DFT results

According to r²SCAN+rVV10 on r²SCAN geometries, the recoil ejection of F from the surface of clean Si(100)-p(2×2) buckled-dimer surface after addition of 1.7 F atoms per nm² (PKA: outermost F with 1 F–Si bond to the surface, direction: outward normal, cell: 1.18 nm², temperature: 0 K) (remark: the same calculation in r2SCAN missed its lab check on differences between elements' cohesive energies) has a rigid dissociation energy for loss of neutral F (no atoms relaxed) of 5.78 eV.